We ran r2SCAN on ZnTiZr$_{4}$ (space group P4/mmm, No. 123) and found that its (ρλ)_c is 23.77 10⁻¹⁶ Ω m².
We ran r2SCAN on Zn$_{2}$Au$_{2}$YSr (space group P$\bar{3}$m1, No. 164) and found that its (ρλ)_c is 30.79 10⁻¹⁶ Ω m².
When ScLaAs (space group P4/nmm, No. 129) (on the lattice of SrScAs) is calculated with PBEsol, the (ρλ)_c is 17.36 10⁻¹⁶ Ω m².
We ran r2SCAN on AlRu$_{3}$Ta$_{2}$ (space group P4/mmm, No. 123) and found that its (ρλ)_c is 58.86 10⁻¹⁶ Ω m².
We ran r2SCAN on AlMoC (space group P4/nmm, No. 129) and found that its (ρλ)_c is 26.45 10⁻¹⁶ Ω m².
When AlPdCa (space group P4/nmm, No. 129) is calculated with PBEsol, the (ρλ)_c is 33.45 10⁻¹⁶ Ω m².
When ZnPd$_{2}$MgBa (space group I$\bar{4}$m2, No. 119) is calculated with PBEsol, the (ρλ)_c is 30.31 10⁻¹⁶ Ω m².
We ran r2SCAN on AuInAg2 (space group P4/mmm) and found that its (ρλ)_c is 13.12 10⁻¹⁶ Ω m².